Simulation summary

## step [CH3][N]1[Si]2[N]([CH3])[C]12[CH3]* -> cyclo[C(CH3)N(CH3)SiN(CH3)]* on Ru(10-11)
rev-vdW-DF2 results
remark: further bonds break past the saddle
absolute value of the transition-state imaginary frequency, frozen slab: 281 1/cm
total net Bader charge of the adsorbed species in the TS geometry: -0.02 e